Crystal & Space group & Method & Result \\
\hline
Rb3Mg2HgCl9 & P-3m1 & r2SCAN+rVV10 & nearest neighbours (Mg–Cl) 2.48 Å; nearest neighbours (Hg–Cl) 2.63 Å; nearest neighbours (Rb–Cl) 3.56 Å \\
SrIrAl9 & P63/mmc & DFT (r2SCAN) & electrons per atom (filled shells, Ir 5d) 8.2; band centre from the Fermi level (filled shells, Ir 5d) -3.98 eV; electrons per atom (filled shells, Al 3p) 2.2; band centre from the Fermi level (filled shells, Al 3p) -3.75 eV \\
Hf$_2$ZrIrAu$_2$Al$_3$ & No. 38 & DFT (r2SCAN) & bulk modulus 159 GPa \\
HoWO$_4$Br & No. 2 & DFT (r2SCAN) & elastic constant (C24) 4.0 GPa; elastic constant (C25) -1.3 GPa; elastic constant (C26) 2.6 GPa; elastic constant (C34) 4.0 GPa; elastic constant (C35) 3.9 GPa; elastic constant (C36) 0.6 GPa \\